Computed values

r²SCAN+rVV10 with HSE06 band edges run on Ir(001) on GeO2(0001) (quartz structure) finished: E_c − E_F at the interface = 1.07 eV
r²SCAN+rVV10 with HSE06 band edges run on hexagonal NbB2(0001)/tetragonal SnO(001) interface (remark: this method failed a lab check: a barrier's change between two metals on one substrate) finished: E_c − E_F at the interface = 0.0604 eV, E_F − E_v at the interface = 0.182 eV